First-principles data

| Formula | Symmetry | Functional | Formation energy [eV per atom] |
|---|---|---|---|
| CeZrN2Se | P3m1 | r²SCAN | -1.85 |
| YTiGe | P4/nmm | r²SCAN | -0.81 |